formula	symmetry	system	theory	remark	result
Ni substituting for Cu at the coincidence interface of Al-terminated θ-CuAl2(001) with Ta-terminated WC-type TaN(0001)	-	one solute atom per 1.08 nm², matched at 3:15 surface cells, rotated by 15°, TaN strained by 0.1% and -3.7%	RPBE	not checked against measurements; an idealized interface, with no sites tried inside the TaN	energy of the solute at its most stable segregation site minus that on a substitutional site in bulk CuAl2 -0.19 eV
interstitial hydrogen in amorphous indium tin oxide (In:Sn = 9:1)	-	153-atom model no. 4	HSE	a learned potential made the glass; the activation energy is too high, to judge by measurements on In-Ga-Zn oxides	long-range diffusion barrier relative to the most stable site, q = +1 1.13 eV
Ir(EtCp)(chd) adsorbed on Ir(211) precovered with 7.7 O per nm²	-	1.82 nm² cell, chd: 1,3-cyclohexadiene	rev-vdW-DF2	an adsorbate's ring lies on the surface, and has nearly left its metal	shortest bond from adsorbate Ir to surface Ir 2.69 angstrom; nearest-neighbour H_ads–Ir_surf distance 1.86 angstrom; C–H bond length in the adsorbate 1.20 angstrom
NbN (niobium mononitride)	Fm-3m	pure shear stress on the (111) plane in the [-1-12] direction	r²SCAN	in r2SCAN the structure is unstable, or nearly so, even before it's strained	strain normal to the shear plane at 1.4% shear strain 0.0 %; strain normal to the shear plane at 3.5% shear strain 0.2 %; strain normal to the shear plane at 7% shear strain 0.8 %; strain normal to the shear plane at 10.5% shear strain 1.7 %; strain normal to the shear plane at 14% shear strain 3.5 %; strain normal to the shear plane at 17.5% shear strain 6.2 %
bare Mo(110)	-	Si atom (in C2H6FSi; bonded to F and 2 C, and to 2 Mo of the surface) of reacted SiMe3F (split into C2H6FSi (on Mo) and CH3 (on Mo)), coverage 0.89 per nm²	RPBE ΔSCF on r2SCAN+rVV10 geometries	its lab check passed, but had no case like this; other products may be lower	Si 2p3/2 binding energy (referenced to the Fermi level, calibrated to one measured line) 100.58 eV
amorphous In-Ga-Zn-O (In:Ga:Zn = 3:1:2)	-	O atom (neighbours Zn at 2.03 Å (which has 3 O), In at 2.15 Å (5 O), Zn at 2.16 Å (4 O), In at 2.26 Å (5 O); 2.55 Å from the defect) at an O vacancy holding one H (charge -1; as H on metal; the missing O was bonded to 1 In and 3 Zn; nearest metals Zn at 1.7 Å, Zn at 1.9 Å, In at 2.0 Å, Zn at 2.1 Å and Zn at 3.3 Å)	HSE06 ΔSCF on r2SCAN geometries	not checked against measurements; a learned potential made the glass; it may ionize in a larger cell; metals trap two of the electrons, and in HSE06 such forms are almost never as stable as charge +1; without the cell's charged background, about 0.2 eV higher per unit of positive charge	O 1s XPS binding energy shift vs. the mean over O atoms in the defect-free film -0.34 eV
Si-O bond breaking by HF2⁻(aq) in SiO2 modeled as a Si(OSiH3)(OH)2-OSiH3 cluster	-	4 additional explicit water molecules, 1 M etchant, associative pathway, not the lowest path found	LC-ωPBE-D3(BJ)/SMD//B3LYP-D4	this method missed its lab check	effective activation Gibbs energy at 25 °C (maximum rise above the lowest preceding minimum, reactants included) 61.1 kJ/mol
TiB2 (titanium diboride)	P6/mmm	Ta_i diffusion	RPBE on r2SCAN geometries	not checked against measurements	barrier to migration parallel to the (001) plane 3.45 eV; upper bound on the 3D migration barrier 4.09 eV
diffusion of the pair of substitutional S and a vacancy on Si sites along the (101) twin boundary in C54 TiSi2	-	a, b, c in order of increasing length	GGA-PBEsol	not checked against measurements	ΔE_m ([010]) 2.21 eV; ΔE_m ([-101]) 2.14 eV; lowest-direction migration energy relative to bulk 1.15 eV; migration barrier in the easiest direction minus the bulk's, plus the segregation energy -0.07 eV
amorphous In-Ga-Zn oxide (In:Ga:Zn = 2:3:1)	-	In atom (bonded to 6 O at 2.16 to 2.29 Å), defect-free, quenched sample 5	r²SCAN	such values missed their lab check, which had only other elements; a learned potential made the glass	indium-115 quadrupolar coupling C_Q 117 MHz; EFG asymmetry parameter η 0.14
bare θ-TaN(0001), ending in Ta	-	ordered monolayer of the carboxylic acid C13H26O2 (R-COOH → RCOO* + ½ H2, R = dodecyl), 4.48 molecules per nm², 1 per cell	optB88-vdW on rev-vdW-DF2 geometries	this kind of calculation missed its lab check; such changes were mostly too negative; noisy by about 0.05 eV; a carboxylate has bent over, and binds through its carbon too	overlayer-induced change in work function ΔW -2.31 eV
the reaction MoO2* → MoO* + O* on Si-terminated Mo5Si3(110)	-	-	harmonic transition-state theory on r2SCAN+rVV10//rev-vdW-DF2	the same calculation in rev-vdW-DF2 missed its lab check on barriers; the saddle has no imaginary mode on a rigid slab	log10 k_f(200 °C) in s⁻¹ 8.7; log10 k_f(300 °C) in s⁻¹ 9.4; log10 k_f(400 °C) in s⁻¹ 9.9; log10(k_rev/s⁻¹) at 300 °C, per site at unit coverages 7.6